{"formula": "trigonal Cr1 Mo5 N8 Ti2", "sg": "P3m1", "case": "boron substitutional on nitrogen (BN) (site 4 of 8), 3.12% B", "xc": "DFT-PBEsol", "DOS near EF (about ±0.4 eV) [states/eV per atom]": 0.496, "total spin moment ms of the cell [μ_B]": 0.000, "maximum site-projected spin moment [μ_B]": 0.000}
{"formula": "tetragonal Al1 Pd2 Sc1 Sr1", "sg": "I-4m2", "xc": "r²SCAN+D3(BJ)-ATM", "formation energy [eV/atom]": -0.7}
{"formula": "Sr5Se4Te", "sg": "I4/m", "case": "(100) surface, 14.9 Å film", "xc": "PBEsol+D3(BJ)", "remark": "doubtful: it includes the strain energy of another functional's geometry", "surface energy γ [J m-2]": 0.8}
{"formula": "hexagonal Ge3 Hf5 N1", "sg": "P6₃/mcm", "case": "neutral vacancy on the hafnium sublattice (VHf) (17-fold site), 36-atom cell", "xc": "r²SCAN+SOC", "DOS near EF (about ±0.4 eV) [states/eV per atom]": 0.414}
{"formula": "monoclinic Cu2 Ga1 In1 Se2 Te2(100)", "sg": "C2", "case": "5.9 Å film", "xc": "DFT-r2SCAN", "theoretical Eg^dir [eV]": 1.058}
{"formula": "cubic Pd1 Si1 Sr1(001)", "sg": "P2₁3", "case": "13.0 Å film", "xc": "r²SCAN+rVV10", "electron work function [eV]": 3.3}
{"formula": "trigonal Al3 Ir2", "sg": "P-3m1", "xc": "DFT-HSE06", "DOS near EF (about ±0.4 eV) [states/eV per atom]": 0.423}
{"formula": "orthorhombic Cd1 Cu2 Pb1 Te4", "sg": "Fmm2", "xc": "DFT-r2SCAN", "theoretical E_gap [eV]": 0.0}